First-principles data

According to SCAN, Bi4P3Cl3 (Cm) has a density of states within about 0.2 eV of the Fermi level of 0.248 states/eV per atom.